compacted amorphous SiO2, one Cl2 molecule, transition state at a single cell's bottleneck: centre to nearest atom of the empty glass 1.83 Å, ring composition 9 Si and 9 O, shortest guest–glass separation Cl···O 2.48 Å | r2SCAN+rVV10 (remark: the glass is a bond-switching model; for the intact gas, which may also react with the glass) | net Bader charge on the molecule: -0.04 e | guest molecule bond length: 1.981 Å | max. atomic displ. (host atoms): 0.69 Å | strain energy of the glass network: 2.10 eV